First-principles data

LAK + Landauer transport gives C_i at the asymmetric 22° GB (10 -9 -1 7)/(5 -11 6 7), hcp Ru (site ranked 9 of 101 by stability with a machine-learned interatomic potential (1 = most stable), 0.84 solute atoms/nm²) (remark: the same calculation in r2SCAN missed its lab check on pure metals' clean boundaries; it moved off that site as it relaxed) an excess specific resistance relative to the clean boundary of 0 fΩ m², an ASR (area-specific resistance) of 0.664 fΩ m², an average electron reflection coefficient, incident from the (10 -9 -1 7) grain of 50.8 %, an average electron reflection coefficient, incident from the (5 -11 6 7) grain of 52.0 % and a specific Landauer conductance (per unit area) of 0.7741 ×10¹⁵ S/m².
harmonic transition-state theory on r2SCAN+rVV10//rev-vdW-DF2 predicts that CH3CCH(ads) → CH3CC(ads) + H(ads) on ε-TaN(10-11) (N termination) (remark: the same calculation in rev-vdW-DF2 missed its lab check on barriers) has a log10(k_f/s⁻¹) at 200 °C of -0.8, a log10(k_f/s⁻¹) at 300 °C of 1.8, a log10(k_f/s⁻¹) at 400 °C of 3.6, a log10 of the reverse reaction rate per site in s⁻¹ at unit coverages and 300 °C of 1.3 and a log10 of the reaction probability per incident gas molecule at 300 °C of 0.0.
LAK with a full core hole on r2SCAN geometries predicts that an O atom (neighbours Ga at 1.80 Å (which has 4 O), In at 2.14 Å (6 O), In at 2.15 Å (5 O)) in In-Ga-Zn oxide (amorphous, 1:2:1 metal atomic ratio) (pristine, quenched model 1, 1 eV broadening, energies calibrated against the measured ZnO peak) (remark: such values missed their lab check; a learned potential made the glass) has an O K-edge absorption onset at a cross section of 0.25 Mb of 531.88 eV, an intensity-weighted mean energy of the O K-edge absorption (528–548 eV) of 538.10 eV, an energy of the 1st of 2 peaks in the oxygen K-edge X-ray absorption spectrum of 535.2 eV and an O K-edge NEXAFS peak energy (2nd peak out of 2) of 539.8 eV.
DFT (LDA) gives layered hexagonal (held flat) AlN with Zn on 8.33% of the cation sites and Si on 8.33% of the cation sites (clamped to the wurtzite phase's (0001) plane at 0% biaxial strain, one quasi-random Al40Zn4Si4N48 cell) (remark: not checked against measurements) a relative energy (wurtzite film = 0) of 424.8 meV per formula unit.
harmonic transition-state theory on RPBE//rev-vdW-DF2 predicts that the reaction Si(CH3)3(N(CH3)2)* → Si(CH3)2(N(CH3)2)* + CH3* on W(110) has a log10 of the reverse reaction rate per site in s⁻¹ at unit coverages and 300 °C of -6.3 and a log10 of the reaction probability per incident gas molecule at 300 °C of -19.0.
ωB97M-V/SMD//B3LYP-D4 gives the aqueous cleavage of the Si-O bond of Si(OH)2-O in the ring Si(OH)2O(Si(OH)2O) (a cluster model of strained SiO2) by HF with H3O⁺ (3 extra explicit H2O, [preassociated etchant] = 1 M, associative mechanism) (remark: this method missed its lab check) a gas-phase electronic contribution to the activation free energy at 25 °C of -110.6 kJ/mol, a contribution of implicit solvation to the free energy of activation at 25 °C of 73.0 kJ/mol, a zero-point energy contribution to the Gibbs free energy of activation at 25 °C of 12.9 kJ/mol, a thermal enthalpy part of the Gibbs energy barrier at 25 °C of -1.2 kJ/mol and a −TΔS‡ at 25 °C of 56.3 kJ/mol.
B2GP-PLYP-D3(BJ)//ωB97X-D3(BJ) gives the gas-phase dissociative ionization e⁻ + V(O)Me → VMe + O⁺ + 2 e⁻ (remark: not checked against measurements) a thermochemical threshold at 0 K of 20.24 eV.
r2SCAN + Boltzmann transport predicts that LuNi4B (P6/mmm, #191) (remark: this method missed its lab check) has a phonon-limited electrical resistivity along a at 673 K of 64.1 μΩ cm, a ρ_c(673 K), phonon-limited of 25.3 μΩ cm and a direction-averaged phonon-limited resistivity at 673 K of 42.4 μΩ cm.
HSE06+D3(BJ) gives a vacant S site near the amorphous HfO2/monolayer MoS2 interface (monolayer MoS2 side of interface 2, 1.5 Å in, site with 3 Mo neighbours) (remark: one site in one model) a net spin polarization N↑ − N↓ in charge state -2 of 2 μ_B, a shortest Mo-Mo distance across the vacancy in charge state -2 of 3.15 Å and a largest Hirshfeld-projected spin on any one atom, an Mo atom, charge state -2 of 0.68 μ_B.
DD-r2SCAN predicts that P at the N position in wurtzite GaN (total magnetic moment 1 μB for q = +1 and 0 μB for q = 0) (remark: such values missed their lab check) has a vertical transition energy for radiative electron capture, initial charge state +1 of 2.89 eV and an E_opt (vertical), hole photoionization to the valence band from charge +1 of 0.80 eV.
PBEsol on HSE06 geometries gives Zn on Si's site next to a vacancy of Si in diamond cubic Si (Fd-3m) (charge -2, spin 1, about C3v symmetry, nucleus: Si with 4 Si at 2.36 to 2.37 Å, 3.98 Å from the atom with the most spin, mean of 6 alike) a spin density integrated over the atom's Voronoi cell of 0.025 electrons.
DD-PBE0 on HSE06 geometries gives Mg on Si's site next to a vacancy of O in α-quartz SiO2 (P3221) (charge -1, spin 1/2, about C1 symmetry) a summed spin population Σρ(Mg) of 0.09 electrons, a summed spin population Σρ(O) of 0.24 electrons and a summed spin population Σρ(Si) of 0.68 electrons.
LAK on r2SCAN geometries gives an In atom (bonded to 6 O; to 5 O without the defect; 2.66 Å from the defect) at interstitial H (charge +1; as a hydroxyl; nearest metals In at 2.5 Å, In at 2.7 Å, In at 2.7 Å, In at 2.9 Å and In at 3.2 Å) in amorphous InGaO_x (In/Ga = 3/1) (remark: such values missed their lab check, which had only other elements; a learned potential made the glass) a ¹¹⁵In NMR quadrupolar coupling parameter C_Q of 186 MHz.
DFT (r2SCAN) predicts that a Ga atom (bonded to 5 O; 2.44 Å from the defect) at interstitial H (charge -1; as a hydroxyl; nearest metals Ga at 2.4 Å, In at 2.6 Å, Zn at 2.7 Å, In at 2.7 Å and In at 2.9 Å) in amorphous In-Ga-Zn oxide (In:Ga:Zn = 3:1:2) (remark: not checked against measurements; a learned potential made the glass; metals trap two of the electrons, and in HSE06 such forms are almost never as stable as charge +1; includes a lasting rearrangement of the glass; without the cell's charged background, about 0.2 eV higher per unit of positive charge; with the core hole its sign may differ) has an initial-state chemical shift of the Ga 1s binding energy from its mean in the defect-free film of -0.16 eV and an initial-state Ga 1s core-level binding energy shift relative to the same atom in the defect-free structure of 0.03 eV.
DD-r2SCAN gives the Rh interstitial in 4H-SiC (total magnetic moment 1 μB for q = +2 and 2 μB for q = +1) (remark: the spin is unsure; such values missed their lab check) a lattice relaxation energy in charge state +2, starting from the relaxed structure of charge state +1 of 0.46 eV, a Huang–Rhys factor in charge state +2, starting from the geometry of charge state +1 of 8.4, an effective vibrational quantum ħΩ at charge +2 along the generalized coordinate Q between charge states +2 and +1 of 48 meV, a lattice relaxation energy in charge state +1, starting from the relaxed structure of charge state +2 of 0.43 eV, a Huang–Rhys factor in charge state +1, starting from the geometry of charge state +2 of 8.3 and an effective vibrational quantum ħΩ at charge +1 along the generalized coordinate Q between charge states +2 and +1 of 45 meV.
r2SCAN-D4/SMD//B3LYP-D4 gives the aqueous cleavage of the Ge-Si bond of GeH2(OH)-SiH3 (a cluster model of SiGe) by OH⁻ (3 further explicit waters, etchant at 1 mol/L, associative path) (remark: this method missed its lab check; ωB97M-V's barriers for Ge and SiGe are far above those from measured etch rates) a Gibbs free energy of activation ΔG‡ at 25 °C for the greatest climb from the reactants or any previously reached minimum of 90.8 kJ/mol and a log10 of the pseudo-first-order Eyring rate constant per bond in s⁻¹ at 25 °C and 1 mol/L etchant of -3.1.